First-principles data

When the NiPS3(001)/Si(111) interface is calculated with r2SCAN+rVV10, the shortest distance across the interface is 2.28 Å.
When the LiZn(111)/NbTe2(20-1) interface is calculated with r2SCAN+rVV10, the ideal work of separation (W_sep) is 0.914 J m-2, the shortest distance across the interface is 2.64 Å and the contact potential difference (CPD) is -2.08 eV.